{"formula": "Cu₂CoSiO₅", "sg": "C2/m", "case": "(100) face", "xc": "DFT-r2SCAN", "CH₃ adsorption energy E_ads from the exchange-correlation functional used in this trial [eV]": 0.63}